First-principles data

Within harmonic transition-state theory on RPBE//rev-vdW-DF2, the reaction MoCp(CO)2(NO)* → Mo(cyclo[CCHCHCHCH])(CO)2(NO)* + H* on Mo(321) precovered with 10.8 O per nm² (A = 1.67 nm²) (remark: the barrier may be too high, as the path starts above the reactants' lowest state; may be too fast, as any rise to the separated fragments isn't counted) is found to have a log10 of the forward rate constant in s⁻¹ at 200 °C of -4.3, a log10 of the forward rate constant in s⁻¹ at 300 °C of -1.3, a log10 of the forward rate constant in s⁻¹ at 400 °C of 0.8 and a log10 of the reactive sticking coefficient at 300 °C, neglecting site blocking by the layer of -23.4.

B on Ga's site next to a vacancy of Ga in wurtzite GaN (space group P63mc) (in its lowest form at each charge) was studied in r²SCAN (remark: not checked against measurements), where its relaxation volume in charge state -2 with the Fermi level at the valence band maximum equals -10.0 Å3, its relaxation volume for q = -2, EF at the CBM equals -21.4 Å3, its slope of defect formation energy vs. (001) biaxial tensile strain, charge state -2, Fermi level at VBM equals 223 meV/%, its minimum ∂E_form/∂ε over orientations, uniaxial tension along [100] with lateral relaxation, charge state -2, Fermi level at Ev equals 42 meV/% and its max. dE_f/dε over orientations (uniaxial stress ∥ [100], tensile ε > 0, q = -2, EF = E_VBM) equals 99 meV/%.

a free-standing (0001) film of 7 cation layers cut from wurtzite (P63mc) GaN (2×2 cell, with 3 × (OH⁻ added on the positive face and H⁺ added on the negative face), doped with 1 Sc for Ga per 35 Å² cell, dopants in the outermost cation layer at the polarization's negative face) was studied in r2SCAN+rVV10 (remark: not checked against measurements), where its dopant-induced mean bond-vector change of cation layer 1 (layers counted from the polarization's positive face) equals 0.00 Å, its dopant-induced mean bond-vector change of cation layer 2 (layers counted from the polarization's positive face) equals 0.00 Å, its dopant-induced mean bond-vector change of cation layer 3 (layers counted from the polarization's positive face) equals 0.00 Å, its dopant-induced mean bond-vector change of cation layer 4 (layers counted from the polarization's positive face) equals 0.00 Å, its dopant-induced mean bond-vector change of cation layer 5 (layers counted from the polarization's positive face) equals 0.01 Å and its dopant-induced mean bond-vector change of cation layer 6 (layers counted from the polarization's positive face) equals 0.01 Å.

the reaction SiH4* → SiH3* + H* on Si-terminated TaSi2(10-12) precovered with 3.9 N(CH3)2 per nm² (1.53 nm² cell) was studied in harmonic transition-state theory on rev-vdW-DF2 (remark: this method missed its lab check on clean surfaces' barriers; the surface itself rearranges; the layer rearranges into a higher form than its reference, and a lower one may exist), where its 300 °C reverse rate constant per site at unit coverages, log10(k/s⁻¹) equals 7.6.

Within DD-PBE0 on HSE06 geometries, a La–vacancy defect pair (La_Zr–Va_O) in HfZrO4 (space group Pc) (polar orthorhombic phase, Hf and Zr in alternate (001) planes, charge 0, spin 1/2, on the O site with 1 Hf and 2 Zr at a mean 2.11 Å, about C1 symmetry, nucleus: Zr with 6 O at 2.02 to 2.24 Å, 3.58 Å from the atom with the most spin) (remark: the isotropic part is numerically unsure by about 3 MHz; the isotropic part lacks core polarization) is found to have an a_iso(⁹¹Zr) of -39.2 MHz.

a regular near-interface Si–Si bond in SiO2/Si(001) model 2 (1.9 Å into the Si from interface 1, total charge 0, reaction: Si-Si + HF → Si-F + H-Si) was studied in r²SCAN (remark: one path at one site in one model; an end point may not be fully relaxed; not checked against measurements), where its TS energy referenced to the separated reactants, neutral site and gas-phase HF equals 1.39 eV and its ΔEFS vs. neutral site + HF(g) equals -0.99 eV.

A C–vacancy defect pair (C_Si–Va_Ge) in zinc-blende SiGe (ordered compound, not a random alloy, M_tot(q = -1) = 1 μB, M_tot(q = -2) = 0 μB) was studied in HISS (remark: the same atoms are lower as another defect; such barriers missed their lab check, and real ones can be far lower), where its classical barrier for electron capture at charge state -1 (configuration-coordinate diagram) equals 0.00 eV, its Marcus barrier for electron capture in charge state -1 equals 0.00 eV and its ΔEb for h⁺ capture (Marcus), initial charge state -2 equals 1.32 eV.

A Ga–Hf defect pair (Ga_Al–Hf_Al) in wurtzite AlN (space group P6_3mc) (lowest formation energy configuration for each q) was studied in HSE06 (remark: not checked against measurements), where its relaxation volume in charge state 0 equals 11.6 Å3, its dE_f/dε for biaxial strain in the (001) plane, tension positive, q = 0 equals -239 meV/%, its lowest slope of formation energy vs. tensile strain among defect orientations, uniaxial stress along [100], charge 0 equals -89 meV/% and its maximum ∂E_form/∂ε over orientations, uniaxial tension along [100] with lateral relaxation, charge state 0 equals -76 meV/%.

Within PBEsol at r2SCAN's lattice, N on O's site next to Na on Mg's site in MgO (space group Fm-3m) (charge +4, Cs symmetry) is found to have an interatomic distance d_N–O from the defect N, averaged over 3 adjacent O atoms of 1.438 Å and an interatomic distance d_Na–O from the defect Na, averaged over 3 adjacent O atoms of 2.098 Å.

one Mg atom filling a single Si vacancy in the uppermost plane of the Co/Si-terminated CoSi2 (110) facet was studied in r2SCAN+rVV10 on rescaled rev-vdW-DF2 geometries (remark: the same calculation in rev-vdW-DF2 missed its lab check on pure metals), where its substitutional energy of Mg at the Si site (μ_Mg and μ_Si from the pure solids) equals 0.24 eV and its energy of segregation from the corresponding site 3.8 Å deep to this site (negative if favorable) equals -1.21 eV.

amorphous indium gallium oxide (In:Ga = 1:1 in atomic ratio) with interstitial hydrogen (180-atom model no. 1, EF = E_CBM, chemical potential from ½H2) was studied in DD-PBE0 (remark: a learned potential made the glass; not checked against measurements), where its formation energy at the most stable site in charge state +1 equals -0.85 eV.

A loss peak (mostly the O-H stretch of weakly hydrogen-bonded OH bonded to Si; the lower in wavenumber of 2 such) in the infrared difference spectrum (after less before, reacting groups only, field normal to the surface, 20 cm-1 line width) of the step O-SiMe3* + ZrCl4 → O-ZrCl3* + SiMe3Cl (earlier: SiMe3(NMe2) binds at O-H and loses NMe2 as HNMe2) on α-cristobalite SiO2(101) with 4.9 single silanols per nm² (1.6 nm² cell) was studied in r2SCAN+rVV10 (remark: such values missed their lab check in r2SCAN+rVV10; the product may have lower forms), where its harmonic wavenumber equals 3696 cm⁻¹.

A Zn atom (bonded to 3 O; to 4 O without the defect; 1.85 Å from the defect) at an O vacancy (charge +2; the missing O was bonded to 3 Zn; nearest metals Zn at 1.8 Å, Zn at 1.9 Å, Ga at 3.0 Å, Ga at 3.1 Å and Ga at 3.2 Å) in amorphous gallium-zinc oxide (1:2 Ga:Zn) was studied in HSE06 on r2SCAN geometries (remark: such values missed their lab check; a learned potential made the glass; includes a lasting rearrangement of the glass), where its ⁶⁷Zn quadrupolar coupling constant C_Q equals 47.2 MHz.

An O atom (neighbours Ga at 1.87 Å (which has 4 O), Ga at 1.91 Å (4 O), In at 2.33 Å (6 O), In at 2.37 Å (7 O); 3.96 Å from the defect) at an O vacancy (charge 0; the missing O was bonded to 3 In and 1 Ga; nearest metals In at 2.0 Å, In at 2.1 Å, In at 2.1 Å, Ga at 2.3 Å and Ga at 4.0 Å) in amorphous indium-gallium oxide (2:1 In:Ga) was studied in r²SCAN (remark: not checked against measurements; a learned potential made the glass; it may ionize in a larger cell; with the core hole its sign may differ), where its O 1s binding energy shift in the initial-state approximation, relative to the O mean in the pristine film equals 0.30 eV and its ΔEB(O 1s, initial state) with respect to the same site in the defect-free cell equals 0.42 eV.

Within HSE06, Si-site Mg (Mg_Si) in 3C-SiC (space group F-43m) (3C polytype, charge 0, spin 1, about C3v symmetry, nucleus: C with 4 Si at 1.88 to 1.89 Å, 2.92 Å from the atom with the most spin, mean of 6 alike) is found to have a ¹³C isotropic hyperfine parameter a_iso of 5.20 MHz, a b(¹³C) (where A∥ = a + 2b) of 2.67 MHz, a Voronoi spin population of the atom of 0.047 electrons, a l = 0 projected spin population in the atom's PAW sphere of 0.002 electrons and a p contribution to the site's PAW-sphere spin magnetisation of 0.028 electrons.

The reaction SnCl3* + H* → SnCl2* + HCl(g) (elimination from an adsorbed fragment; the group's Cl leaves with the other site's H) at the two atoms of one dimer (Ge-SnCl3 and Ge-H) on H-terminated Ge(001)-(2×1) except at the reaction site (surface supercell of 2.56 nm²) was studied in r2SCAN+rVV10 (remark: not checked against measurements; the surface rearranged as it relaxed), where its reaction energy to the separated products at the best site found equals 1.25 eV.